Simulation summary

PBE+U run on Li2O8SeV3 [R-3m] finished: E_form = -2.20 eV per atom
DFT-PBE run on BaCaSi4 [P2/m] finished: E_form = -0.35 eV per atom